DFT results

Compound & Space group & Theory & Shear modulus μ [GPa] & Elastic modulus [GPa] & measured \\
\hline
Rh$_{5}$Co$_{3}$ & No. 194 & r²SCAN & 121 & 313 & - \\
InZr3F13 & R-3m & r2SCAN+rVV10 & 23.9 & 60.1 & - \\
K2NiF4-type HfSr$_{2}$O$_{4}$ & - & r²SCAN & 78 & 195 & - \\
Li3Mg6Sb3N2 & P-3m1 & r2SCAN+rVV10 & 29 & 71 & - \\
GaMn$_{2}$Ge & No. 139 & r²SCAN & 35 & 91 & - \\
θ-Ga$_{2}$Cu & No. 123 & r²SCAN & 48 & 123 & - \\
Cs3RbPb2Sn2 & Ibca & r2SCAN+rVV10 & 7 & 18 & - \\
Mn3IrCu2 & C2/m & r²SCAN & 71 & 183 & - \\
ReMn$_{3}$N$_{4}$ & No. 23 & r²SCAN & 47 & 125 & - \\
Fe$_{4}$Cu$_{3}$BiO$_{12}$ & No. 148 & r²SCAN & 100 & 257 & - \\
Ir$_{5}$Sc$_{2}$SiB$_{2}$ & No. 127 & r²SCAN & 136 & 349 & - \\
In3SnGeBiAs2 & R3m & r²SCAN & 23 & 60 & - \\
FeGeTe & No. 12 & r²SCAN & 7 & 20 & - \\
SC16 GaAs & Pa-3 & r²SCAN & 52 & 124 & GaAs (F-43m): Young's modulus = 119 GPa (single crystal); GaAs (phase not stated): shear modulus = 46.6 GPa (isotropic average) \\
ThMn3Ga2 & P6/mmm & r²SCAN & 58 & 141 & - \\
V$_{2}$FeCu$_{2}$KO$_{9}$ & No. 63 & r2SCAN+U & 25 & 63 & - \\